We ran optB88-vdW on tetragonal Ba2Sr2HfNbTi2O12 (P-4m2, no. 115) (remark: doubtful: it includes the strain energy of another functional's geometry) and found that its energy of mixing ΔE_mix (reference states: BaSrHfTiO6 and BaSrNbTiO6, both in space group P4/nmm) is 1.280 meV/atom.